DFT results

crystal & space group & system & functional & remark & minimum Hf–N interatomic distance in charge state +1 [angstrom] & off-center distance of the Hf dopant, charge state +1 [angstrom] & minimum Hf–N interatomic distance in charge state 0 [angstrom] & off-center distance of the Hf dopant, charge state 0 [angstrom] & minimum Hf–N interatomic distance in charge state -2 [angstrom] & off-center distance of the Hf dopant, charge state -2 [angstrom] \\
\hline
orthorhombic silicon carbodiimide nitride (Si2CN4) & Aea2, no. 41 & Hf incorporated on the Si sublattice & DD-RSH-CAM & this charge state isn't settled & 2.00 & 0.25 & 1.99 & 0.25 & 1.97 & 0.28 \\